Task: estimate the HSE06 ΔSCF on r2SCAN+rVV10 geometries result for a C atom (bonded to H, 2 C and Hf; one of 8 alike) of intact adsorbed Hf(MeCp)2Me(OMe) on dried a-SiO2 with strained, exposed Si atoms and 1.4 free OH groups per nm² (surface coverage 0.69 nm⁻²) (remark: its lab check passed, but had no case like this; one small patch, and a learned potential made the glass; the surface is metastable, as it has a lower form).
Answer: C 1s BE (vs. E_vac of the adsorbate-free surface, one-point calibration to experiment) 289.80 eV

Q: What does HSE06 ΔSCF on r2SCAN+rVV10 geometries give for a C atom (in C6H17HfN2O; bonded to 3 H and N; one of 2 alike) of the adsorbed product of the step O-Hf(NEtMe)3* + H2O → O-Hf(NEtMe)2(OH)* + HNEtMe (earlier: Hf(NEtMe)4 binds at O-H and loses NEtMe as HNEtMe) on hydroxyl-covered monoclinic HfO2(-111) with OH densities of 2.3 nm⁻² (terminal) and 2.3 nm⁻² (bridging) (surface coverage 0.76 nm⁻²) (remark: its lab check passed, but had no case like this; the product may have lower forms)?
A: The C 1s BE (vs. E_vac of the adsorbate-free surface, one-point calibration to experiment) is 290.79 eV.